DFT results

Ga on Ru's site in amorphous Ru37Ta37N26, mean over sites
functional: r²SCAN
remark: not checked against measurements; a learned potential made the glass; some hops end in hardly any well; only 1 site gave a value; sites were chosen for an easy hop of the host's atom
migration energy for exchange with a neighbouring Ru vacancy: 0.98 eV